DFT results

compound & space group & method & net magnetic moment μ [Bohr magnetons per atom] \\
\hline
Gd3Am2O10 & C2/m & DFT-r2SCAN & 1.87 \\